Computed values

Q: What does TM give for BaTa3NbO6 (space group Pmmm) (remark: doubtful: it includes the strain energy of another functional's geometry)?
A: The ΔH$_{mix}$ relative to BaNb$_4$O$_6$ (P4/mmm) and BaTa$_4$O$_6$ (P4/mmm) is -3.297 meV/atom.